DFT results

HSE06 run on monoclinic gallium oxide, (S_O–V_Ga) defect complex, with the Ga site 4-coordinated by O (⟨d⟩ = 1.84 Å) and the O site 3-coordinated by Ga (⟨d⟩ = 1.87 Å), net spin moment 0 μ_B at q = +3, 1 μ_B at q = +2 (remark: it has rearranged away from the named sites; the same atoms are lower as another defect; one charge is never the lowest (negative U)) finished: (3+/2+) thermodynamic transition level above the valence band edge = 3.37 eV, (3+/2+) thermodynamic transition level below the conduction band edge = 0.83 eV
r²SCAN run on IrAl (space group Pm-3m), Mn on Al's site (remark: not checked against measurements; the ideal crystal is unstable in this method) finished: defect formation energy of dissolved Mn, chemical potentials fixed by bulk Mn and bulk Al = 0.68 eV
r²SCAN run on tantalum nitride (space group P-62m, no. 189), solute Cd atoms, chemical potentials bounded by the elemental phases or spontaneous vacancy formation, competing compounds not considered (remark: this method missed its lab check; may not be converged with the cell's size; this route is in doubt) finished: equilibrium activation energy for diffusion by the Ta vacancy mechanism, relative to its most stable site (Ta-rich limit) = 7.19 eV, activation energy for Ta-vacancy-mediated diffusion at equilibrium under N-rich conditions, referenced to the most stable site = 4.49 eV
HSE06 on r2SCAN+rVV10 geometries run on 2H-phase WSe₂ (P63/mmc) with 6.25% substitution of Cl for Se (dopant density 2.0×10²¹ cm⁻³), ordered uncharged dopants in a bulk layered crystal, r2SCAN+rVV10-optimized lattice of the undoped material, spin-orbit effects ignored (remark: this method missed its lab check) finished: calculated dopant-induced band-gap change ΔEg between host-derived band edges = -0.168 eV
r2SCAN+rVV10 run on GaMe3 adsorbed on Si(100)-(2×1), with one Br on each dimer atom, molecularly adsorbed at 0.85 per nm² (remark: at best metastable, as a reacted form is lower in r2SCAN+rVV10) finished: adsorbate net charge from Bader analysis = -0.02 e, vacuum level shift ΔE_vac due to adsorption = 0.11 eV
r2SCAN + harmonic transition-state theory run on TiSi2 (space group Cmcm), Br migration by the interstitial mechanism, at rest Br takes a site of Si and pushes that atom out, in the fastest direction, along [001], under 1 bar of Br2, as if the solution stayed dilute and no compound formed (remark: not checked against measurements; the lowest interstitial has a host atom off its site, which may take a high barrier to reach; the small cell strains the saddle, raising its energy; one hop wasn't confirmed by a DFT saddle, so a barrier may be higher; a lower path may have been missed; reaching this path from the most stable site may cost more) finished: log₁₀[Φ/(atoms m⁻¹ s⁻¹)] at 100 °C = -103.4, log₁₀[Φ/(atoms m⁻¹ s⁻¹)] at 400 °C = -49.6, log₁₀[Φ/(atoms m⁻¹ s⁻¹)] at 800 °C = -24.5
HSE06 ΔSCF on r2SCAN+rVV10 geometries run on bare GaN(10-10) surface, C atom (bonded to 3 H and C; C-C 1.52 Å) of intact adsorbed SiH3(NiPr2), adsorbed at a surface density of 1.01 × 10¹⁴ per cm² (remark: its lab check passed, but had no case like this; at best metastable, as a reacted form is lower) finished: C 1s BE (vs. E_vac of the adsorbate-free surface, one-point calibration to experiment) = 290.02 eV
r2SCAN ΔSCF on r2SCAN+rVV10 geometries run on hydroxylated m-ZrO₂(001) slab with 7.5 bridge-bonded OH per nm² of surface, surface Zr atom (bonded to 6 O, and to Cl of the adsorbate; 1.1 Å below the adsorbate-free surface's top heavy atom) beside the adsorbed product of the step O-H* + AlMe2Cl → O-AlMeCl* + CH4, adsorbed at a surface density of 0.93 × 10¹⁴ per cm² (remark: its lab check passed, but had no case like this; its calibration, in a metal, may not carry over; the product may have lower forms; less sure for a transition metal in a compound) finished: Zr 3d5/2 BE (vs. E_vac of the adsorbate-free surface, one-point calibration to experiment) = 186.62 eV
r²SCAN run on amorphous mixed oxide of indium, gallium and zinc in the atomic proportions 3:1:1, In atom (bonded to 5 O; 2.43 Å from the defect) at interstitial H (charge -1; as a hydroxyl; nearest metals In at 2.4 Å, In at 2.7 Å, In at 2.7 Å, In at 3.0 Å and Ga at 3.2 Å) (remark: such values missed their lab check, which had only other elements; a learned potential made the glass; the structure isn't a minimum in HSE06; it may ionize in a larger cell; metals trap two of the electrons, and in HSE06 such forms are almost never as stable as charge +1) finished: C_Q(¹¹⁵In) = -255 MHz, asymmetry parameter η of the electric field gradient tensor = 0.28
PBEsol (partly with r2SCAN force constants) + T-matrix and Boltzmann transport run on zinc-blende gallium phosphide, Cᵢ center, charge state +1, 1 unpaired electron, free-carrier scattering neglected, defect concentration 1 × 10²⁰ cm⁻³ (remark: the same calculation in r2SCAN missed its lab check on dopants that give free carriers; the defect's scattering is probably a little low; leaves out scattering by the defect's spin or reorientation; from a small supercell, whose images affect the defect strongly) finished: average phonon-defect relaxation rate 1/τ at 0.5 THz, force-constant change only = 0.056 ns⁻¹, average phonon-defect relaxation rate 1/τ at 1 THz, force-constant change only = 1.2 ns⁻¹, average phonon-defect relaxation rate 1/τ at 1.5 THz, force-constant change only = 12 ns⁻¹, average phonon-defect relaxation rate 1/τ at 2 THz, force-constant change only = 90 ns⁻¹, average phonon-defect relaxation rate 1/τ at 3 THz, force-constant change only = 64 ns⁻¹
rev-vdW-DF2 run on the reaction CCCHCCF2* → CCCHCCF* + F* on Al/Cu-terminated θ-CuAl2(101) (remark: not checked against measurements) finished: reaction energy for separately adsorbed reactants and products = -1.42 eV
r2SCAN+rVV10 run on clean Mo(110) surface, gain peak (mostly the umbrella of CH3 bonded to Al) in the infrared difference spectrum (after less before, reacting groups only, field normal to the surface, 20 cm-1 line width) of the step AlMe3 → AlMe2* + Me*, simulation cell of 1.1 nm² (remark: not checked against measurements; the product may have lower forms) finished: IR intensity gain per cell, expressed as a single line of equal peak height = 3.6 km/mol
LAK + Landauer transport run on O at the Σ5 (210)[001] symmetric tilt grain boundary in fcc Al, interstitial, 1.12 solute atoms per nm² (remark: the same calculation in r2SCAN missed its lab check on pure metals' clean boundaries; may not be converged) finished: excess specific resistance relative to the clean boundary = 0.065 fΩ m², AR = 0.515 fΩ m², average reflection probability R = 41.6 %, Landauer conductance per unit cross-sectional area = 0.8080 ×10¹⁵ S/m²
LAK on r2SCAN geometries run on amorphous ternary oxide containing indium and gallium in a mole ratio of 3 to 1, O atom (bonded to 2 In and 1 Ga at 1.93 to 2.07 Å), undefected host, quenched structure no. 5 (remark: such values missed their lab check; a learned potential made the glass) finished: ¹⁷O quadrupolar coupling constant C_Q = 3.26 MHz
LC-ωPBE-D3(BJ)/SMD//B3LYP-D4 run on Hf–O bond cleavage in Hf(OH)₃-OHf(OH)₃ (a cluster model of HfO₂) by HF₂⁻ in aqueous solution, extra explicit waters: 4, etchant: 1 M, path: new group binds to the metal first (remark: this method missed its lab check; the metal has fewer neighbors than in many solids, so may react far more easily than its film; the metal may hold too few waters; ωB97M-V's barriers on metals are below measured ones; forms with a further bridge, which can be much lower, were left out) finished: Gibbs energy of activation at 25 °C taken as the largest increase from the reactants or any preceding minimum = 58.3 kJ/mol, log10 k (Eyring, per bond, k in s⁻¹, 25 °C, 1 M etchant) = 2.6
LAK on r2SCAN geometries run on amorphous ternary oxide containing indium and gallium in a mole ratio of 2 to 1, O atom (bonded to 3 In; to 2 In and 1 Ga without the defect; 3.33 Å from the defect) at an O vacancy holding two H (charge 0; as two H on metals; the missing O was bonded to 2 In and 2 Ga; nearest metals In at 1.9 Å, Ga at 2.1 Å, In at 2.1 Å, Ga at 2.9 Å and Ga at 3.4 Å) (remark: such values missed their lab check; a learned potential made the glass; includes a lasting rearrangement of the glass) finished: ¹⁷O quadrupolar coupling constant C_Q = -2.55 MHz